Computed values

At the r2SCAN level, migration of the F interstitial in cubic V (Im-3m, no. 229) (at the top of the highest barrier on the 3D diffusion pathway, 4 V neighboring F) (remark: run without spin, though r2SCAN would give the crystal moments) shows a d_min(F-V) of 1.97 Å, a separation of the fluorine atom from the closest ideal F-neighboring vanadium lattice site of 1.67 Å and a F jump distance of 1.49 Å.